With r2SCAN+rVV10, we obtain for a full inhibitor layer of (dimethylamino)trimethylsilane (bound by SiMe3(NMe2) + H* → SiC3H9* + C2H7N) on HfO2(-111) (monoclinic, hydroxylated, terminal OH 2.3/nm², bridging OH 2.3/nm²) (surface cell area 1.31 nm², 3.1 molecules nm⁻²) a mean Si–O bond distance between adsorbate and surface of 1.64 Å, a mean Bader charge summed over the atoms of a molecule's largest adsorbed fragment of 0.83 e and a dipole moment change per cell with respect to the uninhibited surface (positive end outward = positive) of 0.37 e Å.